Formula, Symmetry, Case, Method, Surface energy [J/m²]
(100)-oriented SrCuRhSb₂ surface, P4/nmm, 9.1 Å slab, r2SCAN, 0.76